Calculated properties

We ran PBEsol on the (10-10) surface of HfV2B6 (space group P6/mmm) (4.6 Å film) and found that its calculated band gap Eg is 0.0 eV.

When Ti₂RhC (space group R3̄m, no. 166) is calculated with HSE06, the calculated band gap Eg is 0.0 eV.

We ran r²SCAN on Pd3Cu (space group P63/mmc) and found that its calculated band gap Eg is 0.0 eV.

We ran HSE06 on LaRhAgGa₂ (space group P4/nmm, no. 129) and found that its calculated band gap Eg is 0.0 eV.

As measured, bulk TiSi2 (ε) has a band gap of 0 eV (metallic, no gap). When a C40 TiSi₂(0001) slab (10.9 Å thick film) is calculated with WC, the calculated band gap Eg is 0.0 eV.

When an YbRu₂Ge₂(100) slab (space group I4/mmm, no. 139) (4.2 Å thick film) is calculated with LDA (remark: 4f levels left out), the calculated band gap Eg is 0.0 eV.

When a (101) slab of RbIF (approximately 8 Å thick, indexed in the ordered unit cell, with K on the outermost Rb sites) is calculated with HSE06, the calculated band gap Eg is 2.6 eV.

When a SrCo₂GeN(100) slab (space group Cmcm, no. 63) (3.9 Å thick film) is calculated with PBEsol, the calculated band gap Eg is 0.0 eV.